Calculated properties

formula; system; method; remark; bond-averaged H-Ge ICOHP for added H atoms with Ge coordination number 1 [eV]; mean ICOBI per H–Ge bond, added H with 1 Ge neighbours
Ge(100)-(2×1):H (one H on each dimer atom) after adsorbing 3.1 HCl per nm²; periodic surface cell, 1.28 nm² in area; r²SCAN+rVV10; "a rebuilt layer, which a real surface needn't reach; from a provisional projection"; -6.05; 0.91